When rhombohedral CsBiSSe [R3m, rhombohedral] (-0.8% isotropic strain within the (0001) plane) is calculated with DFT (LDA), the elastic strain energy is 0.870 meV per atom and the average in-plane stress (σxx + σyy)/2 (tensile > 0) is -0.544 GPa.

When tetragonal ordered CoGa0.8Al0.2 [P4/mmm, tetragonal] (-0.75% strain applied along the [110] axis) is calculated with DFT (r2SCAN), the elastic strain energy is 0.577 meV per atom and the σ_uniaxial (tensile > 0) is -2.077 GPa.